Calculations on SrZn2O3 (Immm) with DFT-PBEsol yield a computed Eg (direct) of 1.866 eV.